Q: What does transition-state theory on rev-vdW-DF2//r²SCAN+rVV10 give for the reaction Ru(EtCp)2 → C14H17Ru* + H* (by C-H scission, on the surface's metal atoms; Ru(EtCp)2 = bis(ethylcyclopentadienyl)ruthenium) at a full inhibitor layer of hexamethyldisilazane (bound by SiMe3(NHSiMe3) → Si2C6H18N* + ½ H2; 1.7 per nm²), less one molecule per cell, on bare TiN(100) (1.78 nm² cell, gas at 10 Pa) (remark: not checked against measurements; from a constrained structure, not a true saddle; with estimated vibrations)?
A: The Arrhenius activation energy of the surface reaction starting from the adsorbed state at 250 °C is 0.93 eV, the log10 of the first-order rate constant for reaction of the adsorbed species, in s⁻¹, at 250 °C is 4.6 and the decadic logarithm of the reaction probability per incident molecule at 250 °C is -3.9.

Task: estimate the transition-state theory on ωB97M-V//r²SCAN+rVV10 result for the reaction O-H* + Ru(EtCp)2 → O-Ru(EtCp)* + EtCpH (Ru(EtCp)2 = bis(ethylcyclopentadienyl)ruthenium) at a full inhibitor layer of (dimethylamino)trimethylsilane (bound by SiMe3(NMe2) + H* → SiC3H9* + C2H7N; 2.0 per nm²), less one molecule per cell, on (0001) surface of β-Si<sub>3</sub>N<sub>4</sub> with 6.0 OH and 6.0 NH groups per square nanometre (1.50 nm² periodic slab, gas held at 10 Pa) (remark: not checked against measurements; from a constrained structure, not a true saddle; the slab has a lower form; with estimated vibrations).
Answer: Arrhenius activation energy of the surface reaction starting from the adsorbed state at 250 °C 1.62 eV, log10 of the first-order rate constant for reaction of the adsorbed species, in s⁻¹, at 250 °C -2.4, base-10 logarithm of the reverse rate coefficient in s⁻¹ at 250 °C 12.2 and decadic logarithm of the reaction probability per incident molecule at 250 °C -16.7

Task: estimate the transition-state theory on rev-vdW-DF2//r²SCAN+rVV10 result for the reaction MoO2(acac)2 → C10H13MoO6* + H* (by C-H scission; MoO2(acac)2 = bis(acetylacetonato)dioxomolybdenum) at a full inhibitor layer of butanethiol (bound by BuSH → C4H9S* + ½ H2; 5.9 per nm²) on Mo (110), bare (1.54 nm² periodic slab, gas held at 10 Pa) (remark: not checked against measurements; from a constrained structure, not a true saddle; the inhibitors move aside, over an unknown barrier; with estimated vibrations).
Answer: Arrhenius activation energy of the surface reaction starting from the adsorbed state at 250 °C 4.94 eV, log10 of the first-order rate constant for reaction of the adsorbed species, in s⁻¹, at 250 °C -38.1 and decadic logarithm of the reaction probability per incident molecule at 250 °C -51.1

Task: estimate the transition-state theory on rev-vdW-DF2//r²SCAN+rVV10 result for the reaction Si-H* + SnCl4 → Si-Cl* + SnHCl3 on silicon (100) surface, 2×1 dimer reconstruction, with one hydrogen atom on each dimer atom (1.18 nm² periodic slab, gas held at 10 Pa) (remark: this method missed its lab check on sticking probabilities).
Answer: Arrhenius activation energy of the surface reaction starting from the adsorbed state at 250 °C 0.86 eV, log10 of the first-order rate constant for reaction of the adsorbed species, in s⁻¹, at 250 °C 4.0, base-10 logarithm of the reverse rate coefficient in s⁻¹ at 250 °C 2.4 and decadic logarithm of the reaction probability per incident molecule at 250 °C -9.6

Task: estimate the transition-state theory on r²SCAN+rVV10 result for the reaction Ru(dmbd)(CO)3 → Ru(dmbd)(CO)2* + CO (Ru(dmbd)(CO)3 = tricarbonyl(2,3-dimethylbutadiene)ruthenium) on m-ZrO<sub>2</sub>(-111) hydroxylated with 4.5 bridging OH nm⁻² (1.33 nm² periodic slab, gas held at 10 Pa) (remark: this method missed its lab check on sticking probabilities).
Answer: Arrhenius activation energy of the surface reaction starting from the adsorbed state at 250 °C 1.38 eV, log10 of the pre-exponential factor for the reaction from the adsorbed state in s⁻¹ at 250 °C 12.0, log10 of the first-order rate constant for reaction of the adsorbed species, in s⁻¹, at 250 °C -1.3, base-10 logarithm of the reverse rate coefficient in s⁻¹ at 250 °C 10.8 and decadic logarithm of the reaction probability per incident molecule at 250 °C -11.2

Task: estimate the transition-state theory on r²SCAN+rVV10 result for the reaction O-H* + MoCp2H2 → O-MoH(C5H5)2* + H2 (MoCp2H2 = bis(cyclopentadienyl)dihydridomolybdenum) on SiOCH, modeled as methylated amorphous SiO<sub>2</sub> with 2.8 Si-CH<sub>3</sub> and 1.4 OH per nm² (1.45 nm² periodic slab, gas held at 10 Pa) (remark: this method missed its lab check on sticking probabilities; one patch of a glass that a learned potential made; the slab may have a lower form; with estimated vibrations).
Answer: Arrhenius activation energy of the surface reaction starting from the adsorbed state at 250 °C 1.88 eV, log10 of the pre-exponential factor for the reaction from the adsorbed state in s⁻¹ at 250 °C 12.4, log10 of the first-order rate constant for reaction of the adsorbed species, in s⁻¹, at 250 °C -5.8, base-10 logarithm of the reverse rate coefficient in s⁻¹ at 250 °C -3.5 and decadic logarithm of the reaction probability per incident molecule at 250 °C -15.6

Task: estimate the transition-state theory on rev-vdW-DF2//r²SCAN+rVV10 result for the reaction C2H3O2* + NH3 → AcOH + NH2* at a full inhibitor layer of acetic acid (bound by AcOH → C2H3O2* + ½ H2; 7.4 per nm²) on W (110), bare (1.48 nm² periodic slab, gas held at 10 Pa) (remark: r2SCAN+rVV10 missed its lab check on layers' densities and losses).
Answer: Arrhenius activation energy of the surface reaction starting from the adsorbed state at 250 °C 1.64 eV, log10 of the first-order rate constant for reaction of the adsorbed species, in s⁻¹, at 250 °C -5.9, base-10 logarithm of the reverse rate coefficient in s⁻¹ at 250 °C 9.4 and decadic logarithm of the reaction probability per incident molecule at 250 °C -18.9

Task: estimate the transition-state theory on rev-vdW-DF2//r²SCAN+rVV10 result for the reaction Ru(EtCp)2 → C14H17Ru* + H* (by C-H scission; Ru(EtCp)2 = bis(ethylcyclopentadienyl)ruthenium) at a full inhibitor layer of HCOOH (bound by HCOOH → CHO2* + ½ H2; 6.7 per nm²), less one molecule per cell, on Cu (111), bare (1.48 nm² periodic slab, gas held at 10 Pa) (remark: not checked against measurements; an unconfirmed saddle; with estimated vibrations).
Answer: Arrhenius activation energy of the surface reaction starting from the adsorbed state at 250 °C 1.70 eV, log10 of the first-order rate constant for reaction of the adsorbed species, in s⁻¹, at 250 °C -2.5, base-10 logarithm of the reverse rate coefficient in s⁻¹ at 250 °C 11.0 and decadic logarithm of the reaction probability per incident molecule at 250 °C -13.7